First-principles data

Ruddlesden-Popper Sr3Fe2O6 / r2SCAN+U / CBM effective mass 1.30 mₑ
BaBe(PO4)F (space group Cc) / DFT-r2SCAN / mean Bader basin volume V_Bader of Ba 23.8 Å³ / mean Bader basin volume V_Bader of Be 1.3 Å³ / mean Bader basin volume V_Bader of P 2.7 Å³ / mean Bader basin volume V_Bader of O 14.5 Å³ / mean Bader basin volume V_Bader of F 13.8 Å³